## Ag7Sn3 (C2/m)
PET-OMat-S (machine-learned potential) results
formation energy from the elements: 0.00 eV/atom